Calculated properties

HSE run on Hf0.5Zr0.5O2/SiO2 (IL)/Si(001), O atom (bonded to 3 Zr at 2.04 to 2.48 Å and 1 Hf at 2.07 Å; 0.2 Å from the defect's centre; 2.7 Å into the amorphous Hf0.5Zr0.5O2 from the SiO2/Hf0.5Zr0.5O2 interface nearest the channel's lower face) at an O vacancy (charge +2; 2.8 Å into the amorphous Hf0.5Zr0.5O2 from the SiO2/Hf0.5Zr0.5O2 interface nearest the channel's lower face) in a stack (remark: one small model of the interface; atoms move off their sites; the defect has rebonded away from its first site) finished: ground-state intrinsic atomic orbital charge q_IAO of O = -0.81 e
HSE06 ΔSCF on r²SCAN+rVV10 geometries run on hydroxylated monoclinic ZrO2(-111) surface (4.5 bridging OH/nm²), surface O atom (bonded to 3 Zr, and to Si of the adsorbate; 0.7 Å below the adsorbate-free surface's top heavy atom) beside intact adsorbed SiCl4, surface coverage 0.75 nm⁻² (remark: its lab check passed, but had no case like this; partly dissociated, with a bond stretched by over 18%; a bond of the surface opens) finished: O 1s core-level binding energy (CLBE, from the surface's pre-adsorption vacuum level, aligned to one measured peak) = 535.51 eV, ΔEB(O 1s) relative to the substrate line = 0.88 eV
r²SCAN run on niobium disilicide [P6_222], Zn-for-Nb substitution (remark: not checked against measurements) finished: Zn impurity formation energy, referenced to bulk Zn and bulk Nb = 3.97 eV
r²SCAN ΔSCF run on amorphous indium gallium oxide with an atomic In:Ga ratio of 3:1, In atom (with a share of the trapped electrons; neighbours O at 2.13, 2.16, 2.22 and 2.23 Å; nearest metal Ga at 2.68 Å; 1.6 Å from the defect) at an O vacancy (charge 0; the missing O was bonded to 2 In and 1 Ga; nearest metals In at 1.6 Å, Ga at 1.6 Å, In at 2.3 Å, In at 3.2 Å and Ga at 3.5 Å) (remark: not checked against measurements; a learned potential made the glass) finished: In 3d core-level binding energy shift relative to the In average in the defect-free film = 0.16 eV